Computed values

initially bare HfO₂(1̄11) (monoclinic phase) + 1.5 HCl/nm² adsorbed, reaction HCl(g) → HCl(surface, split or whole), 1.31 nm² cell / r2SCAN+rVV10 (remark: not checked against measurements) / average ΔE of reaction over the coverage range from zero to the present coverage: -2.21 eV / avg. reaction energy, initial coverage 0.8 nm⁻², final coverage as stated: -2.19 eV
Si(100)-(2×1) with one OH and one H on each dimer, all OH on the same side of the dimer row, after replacing 3.4 OH per nm² by Cl, reaction OH(surface) + HCl(g) → Cl(surface) + H2O(g), 1.18 nm² cell / rev-vdW-DF2//r2SCAN+rVV10 (remark: r2SCAN+rVV10 missed its lab check on metals) / average ΔE of reaction over the coverage range from zero to the present coverage: -0.20 eV / avg. reaction energy, initial coverage 2.5 nm⁻², final coverage as stated: -0.19 eV